{"compound": "low-density a-InGaZnO4 model with ρ = 5.53 g·cm⁻³", "system": "Ga atom (bonded to 4 O; 2.93 Å from the defect) at interstitial H (charge -1; as a hydroxyl; nearest metals Zn at 2.6 Å, In at 2.8 Å, Ga at 2.9 Å, Ga at 2.9 Å and In at 3.1 Å)", "method": "DFT (r2SCAN)", "remark": "such values missed their lab check; a learned potential made the glass; it may ionize in a larger cell; metals trap two of the electrons, and in HSE06 such forms are almost never as stable as charge +1", "⁷¹Ga quadrupole coupling C_Q (eQV_zz/h) [MHz]": -24.6, "quadrupolar asymmetry parameter ηQ": 0.08}